[r2SCAN+rVV10] orthorhombic K2CaTiO4 (space group Pbcm): cell volume per atom = 13.7 Å³ per atom
[DFT-r2SCAN] monoclinic Sr2Ca7N6(2 0 -1) (space group Cm): surface energy per unit area = 0.64 J/m²
[DFT-HSE06] orthorhombic Li4YMgN3 (space group C222): calculated smallest direct gap = 3.42 eV, calculated electronic band gap Eg with SOC included = 3.39 eV
[DFT-HSE06] monoclinic AgAuScInO4 (space group P21/m): calculated VBM–CBM gap = 1.84 eV
[r2SCAN+rVV10] tetragonal Hg2SnS4(0 0 1) (space group I-4) (remark: may be polar): surface energy per unit area = 0.83 J/m²
[DFT-r2SCAN] rhombohedral Pb5Ir3O14(11-20) (space group R-3m): surface energy per unit area = 0.94 J/m²
[DFT-r2SCAN] ScCoGe (space group Pnma): shear modulus = 77 GPa, Young's modulus = 190 GPa
[DFT-HSE06] orthorhombic MgBeTe2 (space group Pna21), carriers: holes: smallest eigenvalue of the HSE06 hole effective mass tensor = 0.42 m_0, largest eigenvalue of the HSE06 hole effective mass tensor = 1.02 m_0, assured HSE06 hole DOS effective mass = 0.59 m_0, Nv*K* for holes (HSE06) = 0.9, assured HSE06 complexity factor for holes = 0.9, minimum vertical separation between the two highest valence bands near the VBM (HSE06) = 0.04 eV